DFT results

compound, symmetry, case, functional, remark, result
Nb9Te16Se2, Cm, middle pair, HSE12, -, density of states within about 0.4 eV of the Fermi level 0.305 states/eV per atom
Zr4Se3Te5, Pm, -, r²SCAN+D3(BJ), -, lattice constant a 6.574 Å; lattice constant b 3.909 Å; lattice constant c 13.54 Å; density 5.915 g/cm³; mean distance to the nearest neighbour 2.773 Å; β of the conventional cell 90.19 °
Zn3BeO4, Pmn21, "Ga_Zn defect (site 2 of 2), 1 in 12", DFT-HSE06, -, calculated widest gap near the Fermi level 3.122 eV; calculated gap between filled and empty levels 0.000 eV
CoPtO2, R-3m, -, TPSS, -, density of states within about 0.4 eV of the Fermi level 0.239 states/eV per atom
Zr3C2 (11-20) surface, R-3m, 9.9 Å film, DFT-HSE06, doubtful: it includes the strain energy of another functional's geometry, surface energy 2.72 J/m²
Y3Au2Ga, P4/mmm, -, OFR2, -, density of states within about 0.4 eV of the Fermi level 0.612 states/eV per atom
Sn3GaPt2Ca2 (010) surface, Cm, 8.7 Å film, DFT-r2SCAN, -, work function 3.94 eV
Cu2Ca3O4Br2, I4/mmm, "two-dimensional (2D) nanosheet, 1 layer", HSE06+D3(BJ), -, calculated band gap 0.00 eV
SrPbTeO6, P312, "neutral O vacancy, 27-atom cell", DFT-PBEsol, -, calculated widest gap near the Fermi level 1.410 eV; calculated gap between filled and empty levels 1.410 eV
La6In2NO, Fm-3m, -, DFT (LDA), -, density of states within about 0.4 eV of the Fermi level 0.596 states/eV per atom
InZn2AgS4, I-42m, "Sb_Zn defect, 1 in 10", DFT-r2SCAN, -, lattice constant a 5.707 Å; lattice constant c 11.02 Å; mean distance from the doped site to its 4 nearest neighbours 2.725 Å; change in volume per atom 2.357 %
gallium sesquiselenide (Ga2Se3), C2/m, "two-dimensional (2D) nanosheet, 2 layers", HISS, -, electron affinity 3.62 eV
Zn2Cu7 (10-10) surface, P-62m, 6.0 Å film, DFT-r2SCAN, -, surface energy 1.41 J/m²
MoIr2, Pnma, -, DFT-HSE06, -, calculated band gap 0.00 eV
MoNb2Ti4, -, "film with its surfaces parallel to the (001) planes, about 12 Å thick ({11-20} on the underlying hexagonal axes), with Ta for the outermost Nb", DFT-HSE06, -, work function 4.00 eV
Hg7Se3Te4, Cm, "Va_Hg (q = 0) defect (site 1 of 7), 42-atom cell, from the pure elements", DFT-HSE06, doubtful: it includes the strain energy of another functional's geometry, formation energy 2.30 eV